Simulation summary

Calculations on a freestanding (011)-oriented ZrO$_{2}$ thin film 8 cation layers thick, cut from the ferroelectric orthorhombic Pca2_1 phase (polar axis [001], 1 × (O → NH) per side per 38 Å², surfaces named by the polarization before relaxation) with PBEsol on r²SCAN+rVV10 geometries (remark: not checked against measurements) yield a bulk energy of the parent phase with respect to monoclinic P21/c bulk of 52.3 meV per cation.